Calculated properties

At the DFT (PBEsol) level, a neutral vacant lutetium site (site 2 of 2) in lutetium oxide (Lu2O3) [Ia-3] (calculated in a cell of 40 atoms) shows a net spin magnetisation per cell of 2.943 μB and a largest local spin magnetic moment μ_spin of 0.167 μB.

According to DFT (LDA), antimony substituting for selenium (next to 3 Ga) in Ga1 In3 Se2 Te2 [P3m1] (sublattice concentration 1/8) (remark: doubtful) has a net spin magnetisation per cell of 0.008 μB and a largest local spin magnetic moment μ_spin of 0.000 μB.

At the DFT (r2SCAN) level, bismuth substituting for tellurium (next to 3 Cd and 1 Mg) in magnesium cadmium telluride (MgCdTe2) [P3m1] (sublattice concentration 1/18) shows a net spin magnetisation per cell of 0.999 μB and a largest local spin magnetic moment μ_spin of 0.251 μB.

According to DFT (r2SCAN), phosphorus substituting for oxygen in potassium nickel oxide (K2NiO2) [I4/mmm] ((001)-oriented, in-plane biaxial strain of -1%, 1 of 10 sites doped) has a net spin magnetisation per cell of 9 μB and a largest local spin magnetic moment μ_spin of 1.308 μB.